Calculated properties

According to r²SCAN+rVV10 and r²SCAN, LiTcO4·3H2O (P63mc) has a ν of the strongest IR band of 3614 cm⁻¹, an integrated molar absorption coefficient of the strongest IR band of 4799 km/mol, a total infrared intensity of 10616 km/mol and a wavenumber of the highest-lying longitudinal polar phonon of 3659 cm⁻¹.

According to r²SCAN+U and HSE06, monoclinic Sr2CoMoO6 (C2/m, monoclinic) has a ν of the strongest IR band of 592 cm⁻¹, an integrated molar absorption coefficient of the strongest IR band of 1685 km/mol, a total infrared intensity of 11691 km/mol and a wavenumber of the highest-lying longitudinal polar phonon of 764 cm⁻¹.

According to r²SCAN+rVV10 and r²SCAN, rhombohedral Hf3TiS8 (R-3m, rhombohedral) has a ν of the strongest IR band of 134 cm⁻¹, an integrated molar absorption coefficient of the strongest IR band of 6621 km/mol, a total infrared intensity of 9934 km/mol and a wavenumber of the highest-lying longitudinal polar phonon of 345 cm⁻¹.

At the r²SCAN level, orthorhombic CaAl2SiN4 (Pmn2_1, orthorhombic) shows a ν of the strongest IR band of 660 cm⁻¹, an integrated molar absorption coefficient of the strongest IR band of 1106 km/mol, a total infrared intensity of 8820 km/mol and a wavenumber of the highest-lying longitudinal polar phonon of 971 cm⁻¹.

According to r²SCAN and HSE06, triclinic PdAuF5 (P-1, triclinic) has a ν of the strongest IR band of 569 cm⁻¹, an integrated molar absorption coefficient of the strongest IR band of 503 km/mol, a total infrared intensity of 1537 km/mol and a wavenumber of the highest-lying longitudinal polar phonon of 624 cm⁻¹.

According to r²SCAN, tetragonal Sr3Sc2O6 (I4/mmm, tetragonal) has a ν of the strongest IR band of 314 cm⁻¹, an integrated molar absorption coefficient of the strongest IR band of 2738 km/mol, a total infrared intensity of 9042 km/mol and a wavenumber of the highest-lying longitudinal polar phonon of 732 cm⁻¹.

According to r²SCAN+U and HSE06, rhombohedral GaMoF6 (R-3, rhombohedral) has a ν of the strongest IR band of 522 cm⁻¹, an integrated molar absorption coefficient of the strongest IR band of 1007 km/mol, a total infrared intensity of 2434 km/mol and a wavenumber of the highest-lying longitudinal polar phonon of 648 cm⁻¹.

According to r²SCAN+rVV10 and r²SCAN, tetragonal TlInTe2 (I4/mcm) has a ν of the strongest IR band of 143 cm⁻¹, an integrated molar absorption coefficient of the strongest IR band of 263 km/mol, a total infrared intensity of 661 km/mol and a wavenumber of the highest-lying longitudinal polar phonon of 172 cm⁻¹.

At the r²SCAN level, monoclinic LaSiP3 (P2_1/c, monoclinic) shows a ν of the strongest IR band of 499 cm⁻¹, an integrated molar absorption coefficient of the strongest IR band of 413 km/mol, a total infrared intensity of 2300 km/mol and a wavenumber of the highest-lying longitudinal polar phonon of 517 cm⁻¹.

At the r²SCAN+rVV10 and r²SCAN level, triclinic Cs2LiNbS4 (P-1, triclinic) shows a ν of the strongest IR band of 360 cm⁻¹, an integrated molar absorption coefficient of the strongest IR band of 570 km/mol, a total infrared intensity of 2161 km/mol and a wavenumber of the highest-lying longitudinal polar phonon of 486 cm⁻¹.

At the r²SCAN+U and HSE06 level, monoclinic Mn6O7F5 (Cm, monoclinic) shows a ν of the strongest IR band of 642 cm⁻¹, an integrated molar absorption coefficient of the strongest IR band of 4764 km/mol, a total infrared intensity of 13026 km/mol and a wavenumber of the highest-lying longitudinal polar phonon of 832 cm⁻¹.

According to r²SCAN, tetragonal AgMgPO4 (I-4, tetragonal) has a ν of the strongest IR band of 1037 cm⁻¹, an integrated molar absorption coefficient of the strongest IR band of 1481 km/mol, a total infrared intensity of 3798 km/mol and a wavenumber of the highest-lying longitudinal polar phonon of 1110 cm⁻¹.

According to r²SCAN+U and HSE06, NiGeF6 (P-31c) has a ν of the strongest IR band of 587 cm⁻¹, an integrated molar absorption coefficient of the strongest IR band of 447 km/mol, a total infrared intensity of 2018 km/mol and a wavenumber of the highest-lying longitudinal polar phonon of 691 cm⁻¹.

According to r²SCAN+rVV10 and HSE06, triclinic zirconium dibromide (P-1, triclinic) has a ν of the strongest IR band of 167 cm⁻¹, an integrated molar absorption coefficient of the strongest IR band of 39.0 km/mol, a total infrared intensity of 261 km/mol and a wavenumber of the highest-lying longitudinal polar phonon of 248 cm⁻¹.

According to r²SCAN, defect chalcopyrite zinc aluminum selenide has a ν of the strongest IR band of 324 cm⁻¹, an integrated molar absorption coefficient of the strongest IR band of 591 km/mol, a total infrared intensity of 2094 km/mol and a wavenumber of the highest-lying longitudinal polar phonon of 399 cm⁻¹.

At the r²SCAN+rVV10 and r²SCAN level, BiCuS2 (Pnma) shows a ν of the strongest IR band of 189 cm⁻¹, an integrated molar absorption coefficient of the strongest IR band of 625 km/mol, a total infrared intensity of 1307 km/mol and a wavenumber of the highest-lying longitudinal polar phonon of 329 cm⁻¹.